First-principles data

We ran LAK on r²SCAN geometries on an O atom (bonded to 1 In and 2 Ga; 3.94 Å from the defect) at an O vacancy (charge +2; the missing O was bonded to 2 In and 2 Zn; nearest metals In at 1.8 Å, Zn at 2.0 Å, Zn at 2.3 Å, In at 3.0 Å and Ga at 3.3 Å) in amorphous mixed oxide of indium, gallium and zinc in the atomic proportions 2:3:1 (remark: such values missed their lab check; a learned potential made the glass; the sign means little, as η is near 1) and found that its C_Q(¹⁷O) is 3.83 MHz. We ran DFT-r2SCAN on an O atom (bonded to 3 In and 1 Ga; 2.73 Å from the defect) at an O vacancy holding one H (charge +1; as H on metal; the missing O was bonded to 2 In, 1 Ga and 1 Zn; nearest metals Ga at 1.7 Å, In at 2.2 Å, In at 2.5 Å, Zn at 2.5 Å and Ga at 3.2 Å) in amorphous In-Ga-Zn oxide (In:Ga:Zn = 2:1:3) (remark: such values missed their lab check; a learned potential made the glass) and found that its C_Q(¹⁷O) is 3.85 MHz and its ηQ is 0.67. We ran rev-vdW-DF2 on atomic C adsorbed on Al-terminated D023-ZrAl3(110) and found that its net Bader charge of the adsorbate is -2.33 e, its adsorbate-induced work function change, one adsorbate per 1.47 nm² is 0.04 eV and its highest-frequency harmonic mode of the adsorbate is 857 1/cm. When the reaction NH3(g) + Cl* → NH2* + HCl(g) (exchange with a surface group; the molecule's H atom bonds to the surface group's Cl atom, and the rest of the molecule stays on the surface) at a surface In atom on otherwise clean (10-10)-oriented InN surface (neighbouring N site occupied by H, cell area 1.61 nm²) is calculated with rev-vdW-DF2//r²SCAN+rVV10 (remark: not checked against measurements; a higher saddle may lie on the way; the barrier may be largely the molecule's release from another site; the products lie above the transition state; the saddle covers only part of the step; the saddle may be that of another motion), the Ea (relative to the adsorbed state) is 1.20 eV, the relative energy of the transition state (zero = separated reactants) is -0.37 eV and the maximum uphill energy along the full pathway through desorption, from any state to any later one is 2.45 eV. When Au_i in indium phosphide (InP) (charge +1, defect conc. 1E20 cm-3, w/o free-carrier scattering) is calculated with PBEsol (partly with r²SCAN force constants) + T-matrix and Boltzmann transport (remark: the same calculation in r2SCAN missed its lab check on dopants that give free carriers; the defect's scattering is probably a little low; rough, as an atom is too loosely held to be harmonic), the phonon thermal conductivity at 300 K with mean free paths limited to 20 nm by boundary scattering is 2.87 W/mK, the phonon thermal conductivity at 300 K with mean free paths limited to 100 nm by boundary scattering is 5.03 W/mK and the phonon thermal conductivity at 300 K with mean free paths limited to 1000 nm by boundary scattering is 7.61 W/mK. We ran HSE06 ΔSCF on r²SCAN+rVV10 geometries on a Ti atom (in Cl3Ti; bonded to 3 Cl, and to 2 O of the surface) of the adsorbed product of the step O-H* + TiCl4 → O-TiCl3* + HCl on hydroxylated rutile SnO2(110), with 4.7 terminal OH and 4.7 bridging OH per nm² (coverage 0.78 per nm²) (remark: its lab check passed, but had no case like this; its calibration, in a metal, may not carry over; the product may have lower forms; less sure for a transition metal in a compound) and found that its Ti 2p3/2 core ionization energy (relative to the vacuum level of the surface with no adsorbate, calibrated using one experimental peak) is 462.89 eV. When an intermediate of the gas-phase ligand exchange MoO2I2 + Al(N(CH3)2)3 → MoO2(N(CH3)2)I + Al(N(CH3)2)2I (2S+1 = 1, both reactant-side and product-side bonds present) is calculated with ωB97M-V//ωB97X-D3(BJ) (remark: not checked against measurements), the enthalpy change from the free reactants at 298 K is -117.8 kJ mol⁻¹. When a C atom (in a molecule with no bond to the surface; bonded to N and 2 C; C-N 1.37 Å, C-C 1.40 to 1.41 Å) of intact adsorbed benzotriazole on Si(100)-(2×1), with one OH and one H on each dimer, and every OH on the same side of the row (coverage 0.85 per nm²) is calculated with HSE06 ΔSCF on r²SCAN+rVV10 geometries (remark: not checked against measurements; the surface is metastable, as it has a lower form), the core-level C 1s binding-energy shift (relative to C bonded to N and 2 C in gaseous benzotriazole, 1.38, 1.40 and 1.41 Å from its heavy neighbours) is -0.43 eV. When the reaction of the F⁻ anion with SiH2(GeH3)–GeH3 (model compound for SiGe) that cleaves the Si–Ge linkage in water (1 additional explicit water molecule(s), etchant 1 mol/L, associative pathway) is calculated with DLPNO-CCSD(T)/CBS//B3LYP-D4 plus ωB97M-V/SMD solvation (remark: this method missed its lab check; with so few waters the separated reactants lie too high, so the etchant seems too reactive), the reactant-complex free energy at 25 °C, referenced to the free reactants is 29.7 kJ mol⁻¹, the ΔG‡(TS1) vs. separated reactants (Si–F formation, 25 °C) is 33.2 kJ mol⁻¹, the relative Gibbs energy of intermediate 1 (adduct, 25 °C, separated reactants = 0) is 4.1 kJ mol⁻¹, the relative free energy of the bond-cleaved second intermediate bearing a new group on its center (25 °C, sum of isolated reactants set to zero) is 22.8 kJ mol⁻¹, the relative free energy ΔG of the bond-cleaved intermediate Int3 bearing a new group on the centre at 25 °C (separated reactants taken as zero) is 29.5 kJ mol⁻¹ and the fourth transition-state free energy with respect to infinitely separated reactants (hydrogen transfer, 25 °C) is 47.8 kJ mol⁻¹. When N on B's site in h-BN [P63/mmc] (at the measured lattice, charge +1, spin 1/2, about D3h symmetry) is calculated with DFT-HSE06, the integrated spin density summed over all B sites is 0.09 electrons and the integrated spin density summed over all N sites is 0.91 electrons. When an O atom (bonded to 3 Ga; 2.25 Å from the defect) at an O vacancy (charge +2; the missing O was bonded to 2 Ga and 1 Zn; nearest metals Ga at 2.3 Å, Ga at 2.5 Å, Ga at 2.6 Å, Zn at 3.1 Å and Ga at 3.4 Å) in amorphous Ga-Zn mixed oxide with a molar Ga-to-Zn ratio of 2:1 is calculated with HSE06 on r²SCAN geometries (remark: such values missed their lab check; a learned potential made the glass), the C_Q(¹⁷O) is 6.89 MHz. When a nearest-neighbor Be_Ga–Li_i pair in gallium nitride (GaN) (global-minimum configuration found for each charge state) is calculated with DD-r²SCAN (remark: not checked against measurements), the defect relaxation volume for q = 0 is -2.9 Å^3, the rate of change of formation energy with (001) in-plane biaxial tensile strain at charge 0 is 59 meV/%, the strain derivative of the defect formation energy for uniaxial stress along [100] (tensile strain positive), charge state 0, minimum over defect orientations is 19 meV/% and the dE_f/dε for uniaxial stress ∥ [100] (ε > 0 in tension, q = 0, max. over orientations) is 21 meV/%. We ran r²SCAN with half a core hole on the mean spectrum of 64 random O atoms in amorphous Ga-Zn oxide (Ga:Zn = 1:1) (defect-free, 1 eV broadening, energy scale calibrated to ZnO's measured peak) (remark: not checked against measurements; a learned potential made the glass) and found that its cross-section at the top of the only O K-edge NEXAFS peak is 1.08 Mb. When a nearest-neighbor Ga_Si–Zr_Si pair in α-quartz silica [P3_221] (net spin moment: 2 μB for charge +1, 1 μB for charge 0, metastable defect configuration for charge 0) is calculated with DFT-HSE06 (remark: it has rearranged away from the named sites; the same atoms are lower as another defect; such values missed their lab check), the Franck–Condon shift dFC in charge state 0, from the geometry of charge state +1 is 2.77 eV. When yttrium- and chlorine-doped tetragonal Hf0.5Zr0.5O2 (space group P42/nmc) with Y on 6.25% of the cation sites and Cl on 3.12% of the anion sites (cell and ions relaxed to zero stress, single Hf15Zr15Y2O62Cl2 SQS cell) is calculated with r²SCAN+rVV10 (remark: the tetragonal cell is distorted, and is tetragonal only on average), the average Born effective charge of Y is 3.96 e, the average Born effective charge of Hf is 5.24 e, the average Born effective charge of Zr is 5.35 e, the average Born effective charge of O is -2.65 e and the average Born effective charge of Cl is -1.19 e. We ran PBEsol (partly with r²SCAN force constants) + T-matrix and Boltzmann transport on C_i in gallium phosphide (GaP) (charge state +1, 1 unpaired electron, free-carrier scattering neglected) (remark: the same calculation in r2SCAN missed its lab check on dopants that give free carriers; the defect's scattering is probably a little low; leaves out scattering by the defect's spin or reorientation; from a small supercell, whose images affect the defect strongly) and found that its κ_lat(300 K) at a defect concentration of 1×10¹⁷ cm⁻³ is 96.0 W/mK, its κL at 300 K with 1 × 10¹⁸ defects/cm³ is 89.5 W/mK, its phonon thermal conductivity at 300 K and a defect density of 1 × 10¹⁹ cm⁻³ is 64.5 W/mK, its lattice heat conductivity for 1 × 10²⁰ defects per cubic centimetre at 300 K is 31.9 W/mK and its lattice thermal conductivity (LTC) with 1 × 10^21 defects/cm^3 at T = 300 K is 13.0 W/mK.